Simulation summary

PBEsol+DMFT at 600 K with a fixed double counting run on Fe3N2S (Imm2), double counting: fixed, bands: pbesol, kelvin: 600 finished: smaller of the magnetic-ion shares of the valence and conduction band edge states in DMFT, taken as 0 when no gap exists or a wide band sets it = 0.00 %, mean long-time local moment on iron in dynamical mean-field theory = 1.64 μB
r²SCAN+U run on Mn2Fe3F13 (Cmmm), (010) face finished: surface energy per unit area = 0.38 J/m2